Simulation summary

crystal	system	theory	remark	Bader charge of the reacting Ru atom at the transition state [e]	Bader charge of the reacting C atom at the transition state [e]	Bader charge of the reacting H atom at the transition state [e]
bare Ru(0001)	reaction RuCp2 → C10H9Ru* + H* (by C-H scission; RuCp2 = bis(cyclopentadienyl)ruthenium) at a full inhibitor layer of trimethoxy(propyl)silane (bound by Si(nPr)(OMe)3 → SiC6H15O3* + ½ H2; 1.9 per nm²), 1.57 nm² cell	r2SCAN+rVV10	the inhibitors move aside, over an unknown barrier	0.08	-0.25	-0.02